{"formula": "exchange reaction In(CH3)3(g) + SiH2I2(g) → In(CH3)2I(g) + SiH2ICH3(g)", "xc": "ωB97M-V//ωB97X-D3(BJ)", "remark": "not checked against measurements", "enthalpy of reaction at 298 K [kJ mol⁻¹]": -114.2, "ΔG_rxn (100 °C, 1 bar) [kJ mol⁻¹]": -112.1, "ΔG_rxn (200 °C, 1 bar) [kJ mol⁻¹]": -111.8, "ΔG_rxn (300 °C, 1 bar) [kJ mol⁻¹]": -111.6, "ΔG_rxn (400 °C, 1 bar) [kJ mol⁻¹]": -111.4}
{"formula": "aqueous oxidation of the Si-H bond of Si(SiH3)3-H (a cluster model of silicon) by H2O2 with HCl", "case": "+3 explicit H2O, [preassociated etchant] = 1 M, one-step oxidation", "xc": "ωB97M-V/C-PCM//B3LYP-D4", "remark": "this method missed its lab check; probably too high, as this functional overestimates saddles with a long O-O bond", "largest free energy barrier at 25 °C measured from the reactants or any preceding minimum [kJ mol⁻¹]": 138.7, "log10 of the reaction rate per bond in 1/s from the Eyring equation at 25 °C with the preassociated etchant complex at 1 M": -11.5}
{"formula": "ZrO2 with the monoclinic P21/c structure, Lu acceptors on 6.25% of the cation sublattice, O-site vacancies (1.56%) providing charge compensation", "case": "no applied stress, one SQS realization with cell contents Zr30Lu2O63", "xc": "r2SCAN+rVV10", "remark": "not checked against measurements", "min(apc, bpc, cpc) [Å]": 5.146, "median of the three pseudocubic lattice parameters [Å]": 5.235, "longest cell edge in the pseudocubic setting [Å]": 5.303}
{"formula": "Ti_In near the a-HfO2/a-In2O3 interface", "case": "3.0 Å into the a-In2O3 from interface 1", "xc": "HISS", "remark": "one site in one model; a metastable level in HSE06; the same calculation in HSE06 missed its lab check", "thermodynamic transition level ε(+2/+1) relative to the valence band maximum of amorphous In2O3 [eV]": 1.30}
{"formula": "lone gold adatom on suspended monolayer 1H-MoS2 with one Mo and three of its coordinating S atoms missing, cut from the upper surface", "xc": "rev-vdW-DF2 on r2SCAN+rVV10 geometries", "remark": "not checked against measurements; a trap on the path costs more to leave; from below, a trap on the path costs more to leave; leaving the opening costs more", "penetration barrier from above, relative to the landing site [eV]": 0.34, "crossing barrier from the lower face to the upper face, with the landed adatom as initial state [eV]": 0.24}
{"formula": "amorphous SiO2 with a surface OH density of 4.1 nm⁻²", "case": "band of the antisymmetric Si-C stretch of CH3 bonded to Si (mixed with the rock of CH3 bonded to Si; skeletal bend at Si bonded to two C, N and O; one mode per cell) at the reacting site after the step O-H* + SiMe3(NMe2) → O-SiMe2(NMe2)* + CH4, slab model with a cell area of 1.5 nm²", "xc": "rev-vdW-DF2", "remark": "not checked against measurements; one small patch, and a learned potential made the glass; the product may have lower forms", "IR intensity per cell from the dynamic dipole normal to the surface [km/mol]": 1.2}
{"formula": "a-Ga-Zn-O (cation ratio Ga:Zn = 5:1)", "case": "O atom (bonded to 3 Ga; 3.85 Å from the defect) at interstitial H (charge +1; as a hydroxyl; nearest metals Zn at 2.4 Å, Ga at 2.6 Å, Ga at 2.6 Å, Zn at 2.8 Å and Zn at 2.8 Å)", "xc": "r2SCAN meta-GGA", "remark": "such values missed their lab check; a learned potential made the glass", "¹⁷O QCC (C_Q) [MHz]": 5.20, "asymmetry ηQ of the quadrupole coupling tensor": 0.57}
{"formula": "Si(100)-(2×1) with the dangling bond of every dimer atom saturated by one H", "case": "F atom (in CHF2; bonded to C; one of 2 alike) of reacted CF2 (turned into CHF2 (with H from the slab, on Si)), coverage = 0.85/nm2", "xc": "PBEsol ΔSCF on r2SCAN+rVV10 geometries", "remark": "not checked against measurements; other products may be lower", "F 1s core-level shift (CLS) from the line of F bound to C in gas-phase CF2 [eV]": -4.27}
{"formula": "gas-phase reaction WO(OtBu)4 → WO(OtBu)3 + OtBu", "xc": "ωB97M(2)//PBE0-D3(BJ)", "remark": "not checked against measurements", "bond dissociation enthalpy at 298 K [kJ mol⁻¹]": 362.0}
{"formula": "elementary step SiHN(CH3)2(ad) → N(CH3)2(ad) + SiH(ad) on TiSi(210) terminated by Si atoms (axis order b < c < a)", "xc": "rev-vdW-DF2", "remark": "this method missed its lab check", "activation energy from the adsorbed reactant [eV]": 0.96}
{"formula": "BCl2* → BCl* + Cl* on Ru(0001) precovered with 23.6 B/nm²", "case": "periodic surface cell of 1.02 square nanometres", "xc": "RPBE//rev-vdW-DF2", "remark": "the layer has a lower arrangement that the search missed; the barrier may be too high, as the path starts above the reactants' lowest state; the surface itself rearranges; the layer rearranges into a lower form than its reference; the search may have missed a lower arrangement of the layer", "activation energy from the adsorbed reactant [eV]": 0.53, "change in transition-state energy from the clean surface, with both energies relative to the gas [eV]": 0.49}
{"formula": "zincite (zinc oxide)", "case": "vacancy-assisted diffusion of substitutional magnesium on zinc sites, path: the lowest for long-range travel within one plane, charge -2", "xc": "r2SCAN meta-GGA", "remark": "a rival form or path lies close; not checked against measurements", "activation volume for migration (positive when the barrier increases with pressure) [Å^3]": -0.9, "slope of migration energy vs. tensile biaxial strain in the (001) plane [meV/%]": -8, "lowest (signed) strain coefficient of the migration energy among orientations, under uniaxial tension along [100] [meV/%]": -14, "maximum strain derivative of the migration barrier over orientations, uniaxial stress along [100] (tensile strain positive) [meV/%]": 4}
{"formula": "a-HfO2 (6.7 OH/nm²)", "case": "reaction O-H* + Hf(NMe2)4 → O-Hf(NMe2)3* + HNMe2 (Hf(NMe2)4 = tetrakis(dimethylamido)hafnium) at a full inhibitor layer of methoxytrimethylsilane (bound by SiMe3(OMe) + H* → SiC3H9* + CH4O; 2.5 per nm²), less one molecule per cell,, 1.19 nm² periodic slab model", "xc": "rev-vdW-DF2//r2SCAN+rVV10", "remark": "not checked against measurements; from a constrained structure, not a true saddle; one patch of a glass that a learned potential made", "ETS relative to the separated reactants [eV]": -0.61, "shift of the transition-state energy by the inhibitor, inhibited less uninhibited surface, each at its best site [eV]": 1.05}
{"formula": "peroxide-type STH defect (q = +2) in a-Ga2O3", "case": "on atoms up to a few Å from a valence-band-edge O atom initially bound to Ga (1.78 Å), Ga (1.92 Å) and Ga (1.94 Å)", "xc": "r2SCAN meta-GGA", "remark": "a learned potential made the glass; not checked against measurements, and a related check on crystals missed; a single hole may be bound too weakly; one site in one model; a lower form of another sort isn't counted", "correlation energy U [eV]": -0.67}
{"formula": "molybdenum", "sg": "Im-3m, No. 229", "case": "randomly distributed Si_Mo substitutional defects, N_defects/N_sites = 6.0/100, static ions, directional average", "xc": "r2SCAN + Kubo-Greenwood on PBEsol geometries", "remark": "not checked against measurements", "ρ0 [μΩ cm]": 42.7, "residual electrical resistivity normalized by defect concentration [μΩ cm per % of sites]": 7.1}
{"formula": "IGZO", "sg": "P2/m, No. 10", "case": "S(O) defect, Ga and Zn ordered in rows, charge +1, spin 1/2, on the O site with 2 Ga and 2 Zn at a mean 2.03 Å, about Cs symmetry, nucleus: Ga with 3 O at 1.82 to 1.89 Å and 1 S at 2.25 Å, 2.25 Å from the atom with the most spin, mean of 2 alike", "xc": "HSE06 hybrid DFT", "remark": "this charge is never the stable one", "local spin population from Voronoi analysis [electrons]": -0.006, "PAW-sphere s spin population of the atom [electrons]": -0.002, "p-orbital spin population in the atom's PAW sphere [electrons]": -0.005}